Simulation summary

Q: What does HSE06 on r2SCAN geometries give for bulk ZnSe (F-43m) in which Cu substitutes for 6.25% of the Zn (N_Cu = 1.4×10²¹ cm⁻³) (neutral dopants in a periodic supercell, undoped r2SCAN lattice parameters, without SOC) (remark: not checked against measurements)?
A: The mean energy of the lowest minority-spin Cu d level in the valence band (above the valence band edge) is -0.470 eV, the bottom of the lowest minority-spin Cu d level in the valence band (above the valence band edge) is -0.470 eV, the top of the lowest minority-spin Cu d level in the valence band (above the valence band edge) is -0.470 eV, the filling of the lowest minority-spin Cu d level in the valence band is 100 % and the share on Cu of the lowest minority-spin Cu d level in the valence band is 41 %.